Ta7 W1(11-23) surface (R-3m, #166) by r2SCAN+rVV10 → work function Φ 4.3 eV
Cd1 In5 Tm2(201) surface (Pbam, #55) by DFT (r2SCAN) → work function Φ 4.0 eV
Al5 Sn1 Sr5(11-20) surface (P-6m2, #187) by DFT (r2SCAN) → work function Φ 3.1 eV
N1 Nb1 Zr1(111) surface (P4/nmm, #129) by DFT (PBEsol) → work function Φ 3.1 eV
B2 Co1 Fe4 Si1(310) surface (I4/mcm, #140) by DFT (r2SCAN) → work function Φ 4.6 eV
Co2 Fe1 Sc1(11-26) surface (R-3m, #166) by DFT (r2SCAN) → work function Φ 4.0 eV
Co4 Pr1 Th1(111) surface (Pmmm, #47) by DFT (r2SCAN) → work function Φ 3.5 eV
Ti6TaRh5 (Immm), (100) surface by DFT (r2SCAN) → work function Φ 4.3 eV
Ni2 Si2 Zr1(105) surface (I4/mmm, #139), non-spin-polarized by DFT (r2SCAN) → work function Φ 4.1 eV
Ag3Te2S (Cmcm), (130) surface by r2SCAN+rVV10 → work function Φ 5.3 eV
Ga1 Pd8 Sn2(102) surface (P4/mmm, #123) by DFT (r2SCAN) → work function Φ 4.5 eV
N3 Y4(01-18) surface (R-3m, #166) by DFT (r2SCAN) → work function Φ 2.4 eV
Rh1 Sc1 Si2(101) surface (Pnma, #62) by DFT (r2SCAN) → work function Φ 4.5 eV
B1 Pd5(010) surface (P21/c, #14) by DFT (r2SCAN) → work function Φ 5.0 eV
Mg1 Zr8(301) surface (I4/mmm, #139) by DFT (r2SCAN) → work function Φ 4.1 eV
Hf4 N2 Zn1(130) surface (Cmcm, #63) by r2SCAN+rVV10 → work function Φ 3.8 eV
In1 S4 Sn2(0001) surface (R-3m, #166) by r2SCAN+rVV10 → work function Φ 5.6 eV
Ir2 Sm5 Tl1(001) surface (I4/mcm, #140) by DFT (r2SCAN) → work function Φ 3.6 eV
Ga2 In1 Ni3(30-31) surface (P6/mmm, #191), non-spin-polarized by DFT (r2SCAN) → work function Φ 4.5 eV
Al5 Hf1 Ni2(101) surface (I4/mmm, #139), non-spin-polarized by r2SCAN+rVV10 → work function Φ 4.5 eV
Ba2 Ir1 O4(001) surface (I4/mmm, #139) by DFT (r2SCAN) → work function Φ 1.9 eV
Cu1 Ge4 Hf2(061) surface (Cmcm, #63) by r2SCAN+rVV10 → work function Φ 4.6 eV
Cu2MnSn (Fm-3m), (211) surface by DFT (r2SCAN) → work function Φ 4.3 eV
Ge2 Pd13(131) surface (P-1, #2) by r2SCAN+rVV10 → work function Φ 5.0 eV
Ba1 In5 Ir2(001) surface (Immm, #71) by DFT (r2SCAN) → work function Φ 3.3 eV
Mo9 Se11(11-20) surface (P63/m, #176) by DFT (r2SCAN) → work function Φ 5.4 eV
As2 La1 Ni4(211) surface (P42/mnm, #136) by DFT (r2SCAN) → work function Φ 3.7 eV
FeCo8 (I4/mmm), (211) surface by DFT (r2SCAN) → work function Φ 4.5 eV
Rh2Sn (Pnma), (100) surface by r2SCAN+rVV10 → work function Φ 4.5 eV
As2 Co1 La1 Ni1(112) surface (P4/nmm, #129), non-spin-polarized by DFT (r2SCAN) → work function Φ 3.8 eV
Rh1 Si1 Ti1(201) surface (Pnma, #62) by DFT (r2SCAN) → work function Φ 4.2 eV
Hf3 Sc1(10-10) surface (P63/mmc, #194) by DFT (r2SCAN) → work function Φ 3.5 eV